Calculated properties

DFT (r2SCAN) predicts that AgMgRhH6 (space group F-43m) (on the lattice of NaMgRhH6) has a mean distance to the nearest neighbour of 1.814 Å and a mean distance from the Ag site to its 12 nearest neighbours of 2.404 Å.
TM predicts that BaRh2P2 (space group I4/mmm) has a density of states within about 0.2 eV of the Fermi level of 0.630 states/eV per atom.